First-principles data

gas-phase dissociative electron attachment e⁻ + TaCl3(OMe) → TaCl3⁻ + OCH3 by B2GP-PLYP-D3(BJ)//ωB97X-D3(BJ) (remark: not checked against measurements; a ground state's spin is unsure) => thermochemical threshold energy at 0 K 3.39 eV
gas-phase dissociative electron attachment e⁻ + SiH3(StBu) → SiH3⁻ + StBu by PBE0-D3(BJ)//ωB97X-D3(BJ) (remark: not checked against measurements) => thermochemical threshold energy at 0 K 2.20 eV
gas-phase dissociative electron attachment e⁻ + TiMe3 → TiMe2 + CH3⁻ by B2GP-PLYP-D3(BJ)//ωB97X-D3(BJ) (remark: not checked against measurements) => thermochemical threshold energy at 0 K 2.75 eV
gas-phase dissociative electron attachment e⁻ + ZnCl(StBu) → Zn(StBu)⁻ + Cl by PBE0-D3(BJ)//ωB97X-D3(BJ) (remark: not checked against measurements) => thermochemical threshold energy at 0 K 2.85 eV
the gas-phase dissociative ionization e⁻ + AsH2Et → AsH2⁺ + C2H5 + 2 e⁻ by PBE0-D3(BJ)//ωB97X-D3(BJ) (remark: not checked against measurements) => thermochemical threshold energy at 0 K 12.00 eV
gas-phase dissociative electron attachment e⁻ + NbO(OMe)3 → Nb(OMe)3 + O⁻ by B2GP-PLYP-D3(BJ)//ωB97X-D3(BJ) (remark: not checked against measurements) => thermochemical threshold energy at 0 K 6.46 eV
SBr⁺ + O + 2e⁻ channel in electron ionization of gaseous SOBr by PBE0-D3(BJ)//ωB97X-D3(BJ) (remark: not checked against measurements) => thermochemical threshold energy at 0 K 13.99 eV
the gas-phase dissociative electron attachment e⁻ + AsBr → As + Br⁻ by B2GP-PLYP-D3(BJ)//ωB97X-D3(BJ) (remark: not checked against measurements) => thermochemical threshold energy at 0 K -0.64 eV
SbI2⁺ + I + 2e⁻ channel in electron ionization of gaseous SbI3 by r2SCAN-D4//ωB97X-D3(BJ) (remark: not checked against measurements) => thermochemical threshold energy at 0 K 9.81 eV
electron attachment to an isolated Si(CF3)F2 molecule with dissociation into neutral SiF2 and the CF3⁻ anion by B2GP-PLYP-D3(BJ)//ωB97X-D3(BJ) (remark: not checked against measurements) => thermochemical threshold energy at 0 K -0.25 eV
the gas-phase dissociative ionization e⁻ + SiHFBrI → SiHFI⁺ + Br + 2 e⁻ by r2SCAN-D4//ωB97X-D3(BJ) (remark: not checked against measurements) => thermochemical threshold energy at 0 K 11.78 eV
electron attachment to an isolated SiCl3(OSiH3) molecule with dissociation into neutral SiCl3 and the SiH3O⁻ anion by B2GP-PLYP-D3(BJ)//ωB97X-D3(BJ) (remark: not checked against measurements) => thermochemical threshold energy at 0 K 2.61 eV